Simulation summary

When a surface Ir atom (bonded to 9 Ir, and to Mo of the adsorbate; 0.1 Å above the adsorbate-free surface's top heavy atom; one of 2 alike) beside the adsorbed product of the step MoO2Cl* → MoO2* + Cl* (earlier: MoO2Cl2 dissociates at its bond to Cl) on bare Ir(111) slab (surface coverage 0.98 nm⁻²) is calculated with r2SCAN+rVV10 (remark: the product may have lower forms), the min. Ir-Ir bond distance is 2.62 Å, the largest bond length d(Ir–Ir) is 2.86 Å and the r(Ir_surf–Mo_ads) is 2.48 Å.